{"compound": "gaseous RhCp(C4H6)", "system": "name: (butadiene)(cyclopentadienyl)rhodium", "method": "ωB97M-V//ωB97X-D3(BJ)", "energy of the optimised cation relative to the vertically ionised molecule [eV]": -0.50}
{"compound": "gaseous Si(nPr)F3", "system": "name: trifluoro(propyl)silane", "method": "ωB97M-V//ωB97X-D3(BJ)", "energy of the optimised cation relative to the vertically ionised molecule [eV]": -1.06}
{"compound": "gaseous HNC", "system": "name: hydrogen isocyanide", "method": "ωB97M-V//ωB97X-D3(BJ)", "energy of the optimised cation relative to the vertically ionised molecule [eV]": -0.09}
{"compound": "gaseous AlF3(NCMe)", "system": "name: (acetonitrile)trifluoroaluminium", "method": "ωB97M-V//ωB97X-D3(BJ)", "energy of the optimised cation relative to the vertically ionised molecule [eV]": -0.91}
{"compound": "gaseous W(CO)5(OH2)", "system": "name: aquapentacarbonyltungsten", "method": "ωB97M-V//ωB97X-D3(BJ)", "energy of the optimised cation relative to the vertically ionised molecule [eV]": -0.35, "energy change of the anion on relaxation from the neutral geometry (anion consists of weakly bound fragments) [eV]": -0.53}
{"compound": "gaseous La(tBu)Cl2", "system": "name: (tert-butyl)dichlorolanthanum", "method": "ωB97M-V//ωB97X-D3(BJ)", "energy change of the cation on relaxation from the neutral geometry (with rearrangement) [eV]": -0.81, "ΔE_relax (anion, neutral geometry → anion geometry) [eV]": -0.09}
{"compound": "gaseous Si(OEt)", "system": "name: ethoxosilicon", "method": "ωB97M-V//ωB97X-D3(BJ)", "energy of the optimised cation relative to the vertically ionised molecule [eV]": -0.54, "ΔE_relax (anion, neutral geometry → anion geometry) [eV]": -0.11}
{"compound": "gaseous AlH2(NiPr2)", "system": "name: (diisopropylamido)dihydridoaluminium", "method": "ωB97M-V//ωB97X-D3(BJ)", "energy of the optimised cation relative to the vertically ionised molecule [eV]": -0.51}
{"compound": "gaseous ZnEt(OH)", "system": "name: ethyl(hydroxo)zinc", "method": "ωB97M-V//ωB97X-D3(BJ)", "energy of the optimised cation relative to the vertically ionised molecule [eV]": -0.59}
{"compound": "gaseous Hf(OEt)3", "system": "name: triethoxohafnium", "method": "ωB97M-V//ωB97X-D3(BJ)", "energy of the optimised cation relative to the vertically ionised molecule [eV]": -0.31, "ΔE_relax (anion, neutral geometry → anion geometry) [eV]": 0.00}
{"compound": "gaseous RuH2(CO)2", "system": "name: dicarbonyldihydridoruthenium", "method": "ωB97M-V//ωB97X-D3(BJ)", "energy change of the cation on relaxation from the neutral geometry (with rearrangement) [eV]": -0.64, "ΔE_relax (anion, neutral geometry → anion geometry) [eV]": -0.53}
{"compound": "gaseous Mo(NMe2)3", "system": "name: tris(dimethylamido)molybdenum", "method": "ωB97M-V//ωB97X-D3(BJ)", "remark": "a ground state's spin is unsure", "energy of the optimised cation relative to the vertically ionised molecule [eV]": -1.50}
{"compound": "gaseous Hf(NMe2)2(OMe)", "system": "name: bis(dimethylamido)(methoxo)hafnium", "method": "ωB97M-V//ωB97X-D3(BJ)", "energy of the optimised cation relative to the vertically ionised molecule [eV]": -0.27, "ΔE_relax (anion, neutral geometry → anion geometry) [eV]": -0.05}
{"compound": "gaseous Al(OH)", "system": "name: hydroxoaluminium", "method": "ωB97M-V//ωB97X-D3(BJ)", "energy of the optimised cation relative to the vertically ionised molecule [eV]": -0.12}
{"compound": "gaseous IrH(CO)2", "system": "name: dicarbonylhydridoiridium", "method": "ωB97M-V//ωB97X-D3(BJ)", "energy of the optimised cation relative to the vertically ionised molecule [eV]": -0.49, "ΔE_relax (anion, neutral geometry → anion geometry) [eV]": -0.29}
{"compound": "gaseous GeCl2(OH)", "system": "name: dichloro(hydroxo)germanium", "method": "ωB97M-V//ωB97X-D3(BJ)", "energy of the optimised cation relative to the vertically ionised molecule [eV]": -1.24, "ΔE_relax (anion, neutral geometry → anion geometry) [eV]": -1.07}
{"compound": "gaseous Mn(MeCp)(CO)3", "system": "name: tricarbonyl(methylcyclopentadienyl)manganese", "method": "ωB97M-V//ωB97X-D3(BJ)", "energy of the optimised cation relative to the vertically ionised molecule [eV]": -0.44}
{"compound": "gaseous IrOF3", "system": "name: trifluorooxoiridium", "method": "ωB97M-V//ωB97X-D3(BJ)", "energy of the optimised cation relative to the vertically ionised molecule [eV]": -0.47}
{"compound": "gaseous NbF3Cl2", "system": "name: dichlorotrifluoroniobium", "method": "ωB97M-V//ωB97X-D3(BJ)", "energy of the optimised cation relative to the vertically ionised molecule [eV]": -1.74, "ΔE_relax (anion, neutral geometry → anion geometry) [eV]": -0.86}
{"compound": "gaseous Si(NEtMe)(OMe)2", "system": "name: (ethylmethylamido)dimethoxosilicon", "method": "ωB97M-V//ωB97X-D3(BJ)", "energy of the optimised cation relative to the vertically ionised molecule [eV]": -1.63, "ΔE_relax (anion, neutral geometry → anion geometry) [eV]": -0.85}
{"compound": "gaseous PtS", "system": "name: platinum monosulfide", "method": "ωB97M-V//ωB97X-D3(BJ)", "energy of the optimised cation relative to the vertically ionised molecule [eV]": -0.01, "ΔE_relax (anion, neutral geometry → anion geometry) [eV]": -0.03}
{"compound": "gaseous CoOCl2", "system": "name: dichlorooxocobalt", "method": "ωB97M-V//ωB97X-D3(BJ)", "energy change of the cation on relaxation from the neutral geometry (with rearrangement) [eV]": -1.20, "ΔE_relax (anion, neutral geometry → anion geometry) [eV]": -0.70}
{"compound": "gaseous Mo(PhEt)2", "system": "name: bis(ethylbenzene)molybdenum", "method": "ωB97M-V//ωB97X-D3(BJ)", "energy of the optimised cation relative to the vertically ionised molecule [eV]": -0.03}
{"compound": "gaseous tBuI", "system": "name: tert-butyl iodide", "method": "ωB97M-V//ωB97X-D3(BJ)", "energy of the optimised cation relative to the vertically ionised molecule [eV]": -0.15}